AgSbSe in Pnma, no. 62
functional: PET-OMAD-S (machine-learned potential)
shear modulus (Hill average): 9.45 GPa
Young's modulus (Hill average): 26.44 GPa
Poisson's ratio (Hill average): 0.399
longitudinal speed of sound in a polycrystal: 3.057 km/s
transverse speed of sound in a polycrystal: 1.254 km/s
elastic Debye temperature: 138.4 K

In2Al2N3As in Cmm2, no. 35, at 4.5 GPa
functional: PET-OMat-S (machine-learned potential)
remark: without LO-TO splitting
highest zone-center phonon: 623 cm-1

BaIn4GeSi2 in P4/mmm, no. 123
functional: PET-OMat-S (machine-learned potential)
remark: doubtful: it relaxed to a cell whose proportions differ from the given one's by over 8%
bulk modulus: 34 GPa

AgAlO2 in P63/mmc, +2% biaxial strain in the (0001) plane
functional: PET-OMAD-S (machine-learned potential)
energy relative to the unstrained cell: 9.336 meV/atom
mean in-plane stress, positive in tension: 6.528 GPa

Na2TiTeO6 in R3, -0.8% biaxial strain in the (0001) plane
functional: M05
calculated band gap: 5.53 eV

Ba2SeH2 in I4/mmm, no. 139
functional: vdW-DF3-opt2
volume: 23.8 Å³/atom

CuAu-type NiPt
functional: TM
magnetic moment: 0.53 μB/atom
measured: NiPt (disordered, Fm-3m): saturation moment per atom 0.25 μB (disordered, vibrating sample magnetometer)

Ag2CdGeS2Te2 in C2, no. 5
functional: MACE-MPA-0 (machine-learned potential)
bulk modulus: 39 GPa

V4ZnC2Sb in P-6m2
functional: mBEEF
density of states within about 0.2 eV of the Fermi level: 0.804 states/eV per atom

CaCoRuGe2 in I-4m2, no. 119
functional: r²SCAN
volume: 17.1 Å³/atom

LaZnGa in Ima2, no. 46
functional: PBEsol
formation energy: -0.54 eV/atom

HfZr3Nb2N6 in P-6m2
functional: PBEsol
remark: without LO-TO splitting
highest zone-center phonon: 656 cm-1